Simulation summary

formula & case & method & remark & result \\
\hline
Si(110), with one H on each top Si atom & etch step (*Si)(*SiH)2SiH + HCl(g) → (*SiH)2SiHCl + *SiH (HCl breaking the Si-Si back bond), 1.25 nm² cell & HSE06-D3(BJ)//r²SCAN+rVV10 with a ωB97M-V cluster correction & not checked against measurements & binding energy of the reactant to the surface (negative if bound) -0.14 eV; E$_{rxn}$ (product minus isolated reactants) -0.45 eV \\
amorphous SiO$_2$ slab carrying 4.1 F atoms per nm² of surface & etch step (*O)2SiF2 + CF3(g) → (*O)SiF2(CF3) + *O• (CF3• breaking the Si-O back bond, from the Si side), at a site with one Si that starts bonded to F at 1.56, F at 1.58, O at 1.60 and O at 1.61 Å, whose 1.61 Å bond breaks, 1.45 nm² cell & RPBE//r²SCAN+rVV10 & not checked against measurements; one patch of a glass that a learned potential made; one site of one small amorphous model; the surface is metastable, as it has a lower form & binding energy of the reactant to the surface (negative if bound) 0.14 eV; E$_{rxn}$ (product minus isolated reactants) 2.90 eV; reaction energy from separated reactants to product at the most favorable site found 2.15 eV \\
hydroxylated monoclinic HfO$_2$($\bar{1}$11) with 2.3×10¹⁴ cm⁻² terminal and 2.3×10¹⁴ cm⁻² bridging OH groups & reaction O-HfI3* + H2O → O-HfI2(OH)* + HI (co-reactant's ligand exchange; following O-H* + HfI4 → O-HfI3* + HI; the grafted Hf is bonded to two O and one OH of the surface), 1.31 nm² cell & RPBE//r²SCAN+rVV10 & not checked against measurements & binding energy before reaction (negative if bound) -0.98 eV; reaction energy after desorption of the gaseous product, relative to the separated reactants 0.11 eV; reaction energy at the most stable site found, from separated reactants to separated products -0.05 eV; reaction energy ΔE, separated reactants → adsorbed products (before desorption) 0.30 eV; desorption energy of the gas-phase product -0.19 eV \\
otherwise H-covered 4H-SiC(000-1) with bilayer steps & reaction C3H8(g) → CH(CH3)2* + H* (dissociative adsorption) at two neighbouring atoms of a step's edge (bare Si and bare Si), 2.62 nm² cell & HSE06-D3(BJ)//r²SCAN+rVV10 & not checked against measurements; a structure isn't fully relaxed; its electronic state is in doubt & binding energy before reaction (negative if bound) -0.39 eV; energy change on going from the separated reactants to the product -2.66 eV \\
β-Si3N4(0001) with 6.0 OH and 6.0 NH per nm² & reaction O-H* + SiMe3(NMe2) → O-SiMe3* + HNMe2 (first ligand exchange), 1.50 nm² cell & r²SCAN+rVV10 & not checked against measurements & binding energy before reaction (negative if bound) -0.93 eV; reaction energy after desorption of the gaseous product, relative to the separated reactants -0.91 eV; reaction energy at the most stable site found, from separated reactants to separated products -1.02 eV; reaction energy ΔE, separated reactants → adsorbed products (before desorption) -1.81 eV; desorption energy of the gas-phase product 0.90 eV \\
Si$_{0.5}$Ge$_{0.5}$(100)-(2×1) with one Cl per dimer atom & etch step (*Si)SiCl3 + H(g) → *Si• + SiHCl3(g) (H• breaking the last Si-Si back bond; once the site has reacted with 2 Cl2), 1.22 nm² cell & HSE06-D3(BJ)//r²SCAN+rVV10 & not checked against measurements; includes the strain of a crowded layer; one random arrangement of the alloy & initial-state adsorption energy E$_{ads}$ (negative values indicate binding) -0.02 eV \\